{"formula": "Si(001)-(2×1):H surface, apart from the reacting sites", "case": "reaction AsCl3(g) → AsCl2* + Cl* (dissociative adsorption) at neighbouring atoms of two dimers in one row (bare Si and bare Si), 2.36 nm² simulation cell", "xc": "r2SCAN+rVV10", "product-state bond length of the newly formed As–Si bond [angstrom]": 2.43, "product-state bond length of the newly formed Cl–Si bond [angstrom]": 2.09}